Simulation summary

According to DFT-r2SCAN, InAlAsSb (Pmmn) (remark: doubtful: it includes the strain energy of another functional's geometry) has an E_form of 0.01 eV per atom. According to AM05, Pt3CoRu2V2 (Fmmm, orthorhombic) (remark: doubtful: it includes the strain energy of another functional's geometry) has an E_form of -0.33 eV per atom. At the DFT-HSE06 level, Hf2ZrRuN4 (P-6m2) shows an E_form of -0.95 eV per atom. According to vdW-DF2, NbTiGe (I4/mmm) (remark: doubtful: it includes the strain energy of another functional's geometry) has an E_form of -0.26 eV per atom. According to DFT (LDA), Sn3Si7 (Imm2) has an E_form of 0.13 eV per atom. In experiments on Mg2Ni (hexagonal, P6222), the formation enthalpy is -12.4 kcal/mol, or -0.179 eV/atom (298 K). At the DFT-r2SCAN level, Mg2Ni (I4/mcm) shows an E_form of -0.12 eV per atom. At the mBEEF level, In3PdRh2Mg3 (P-62m, hexagonal) shows an E_form of -0.52 eV per atom. According to DFT-r2SCAN, Sn2O3 (tin sesquioxide) (P2_1/c, monoclinic) has an E_form of -1.56 eV per atom. According to r²SCAN+rVV10, TiRh2Ge2 (I4/mmm) (remark: doubtful: it includes the strain energy of another functional's geometry) has an E_form of -0.47 eV per atom. At the PET-OMat-S (machine-learned potential) level, GaSbS2 (P2/c, monoclinic) shows an E_form of -0.33 eV per atom. At the DFT-r2SCAN level, PtAl2BaSi (I4mm, tetragonal) shows an E_form of -0.75 eV per atom. According to DFT-r2SCAN, Pt5Pd (P4/mmm) has an E_form of -0.02 eV per atom. According to SevenNet-l3i5 (machine-learned potential), Ag2KPTe4 (I-42m, tetragonal) has an E_form of -0.25 eV per atom. At the DFT (LDA) level, Ga2In3P4Sb (R3m, rhombohedral) (remark: doubtful: it includes the strain energy of another functional's geometry) shows an E_form of -0.18 eV per atom. According to MS1, CrMo2NbO6 (R3, rhombohedral) (remark: doubtful: it includes the strain energy of another functional's geometry) has an E_form of -1.83 eV per atom. At the LAK level, SrCaSbI (R3m) shows an E_form of -1.47 eV per atom. According to r²SCAN+D3(BJ), ordered SrS0.25Se0.75 (Pmmm, orthorhombic) has an E_form of -2.45 eV per atom. According to DFT-r2SCAN, scheelite LuNbO4 (I41/a) (remark: doubtful: two programs disagree under PBEsol) has an E_form of -3.48 eV per atom. Measurements on CdSiAs2 (I-42d) find a formation enthalpy of -74.5 kJ/mol. According to r²SCAN+D3(BJ), chalcopyrite cadmium silicon arsenide (remark: doubtful: it includes the strain energy of another functional's geometry) has an E_form of -0.19 eV per atom. At the r²SCAN-L level, Na3SbS4 (I-43m) shows an E_form of -0.93 eV per atom. At the optB88-vdW level, CdHg4S3Se2 (I4mm, tetragonal) (remark: doubtful: it includes the strain energy of another functional's geometry) shows an E_form of -0.16 eV per atom. According to DFT (LDA), Zn5S2Se2Te (R3m, rhombohedral) has an E_form of -0.66 eV per atom. According to MS0, V2InLuO8 (I-4m2, tetragonal) has an E_form of -2.63 eV per atom. At the MS2 level, Ni2ScCaAs2 (P-3m1, trigonal) (remark: doubtful: it includes the strain energy of another functional's geometry) shows an E_form of -0.88 eV per atom. At the DFT-HSE06 level, NbSrO3 (Imma, orthorhombic) (remark: doubtful: it includes the strain energy of another functional's geometry) shows an E_form of -2.88 eV per atom. According to DFT-r2SCAN, Pb2VBr6 (C2/m, monoclinic) (remark: doubtful: it includes the strain energy of another functional's geometry) has an E_form of -1.25 eV per atom. At the BLYP level, ZnAl4Si (I41/amd) (remark: doubtful: it includes the strain energy of another functional's geometry) shows an E_form of 0.04 eV per atom. At the vdW-DF3-opt1 level, Au2YSi2 (I4/mmm, tetragonal) shows an E_form of -0.59 eV per atom. At the rev-vdW-DF2 level, CaLuS2 (R-3m) shows an E_form of -2.23 eV per atom. According to DFT-HSE06, Sr3Mg2As4 (C2/m) has an E_form of -1.11 eV per atom. At the PBEsol+D3(BJ) level, In3Se (R-3m) (remark: doubtful: it includes the strain energy of another functional's geometry) shows an E_form of -0.16 eV per atom. At the DFT-PBEsol level, In2Cu (P4/nmm, tetragonal) shows an E_form of 0.05 eV per atom.